Formula, Symmetry, Functional, Mixing energy relative to LaGaO3 and LaAlO3 in the R-3c structure [meV atom⁻¹]
AlGaLa2O6, No. 148, MACE-MPA-0 (machine-learned potential), 3.048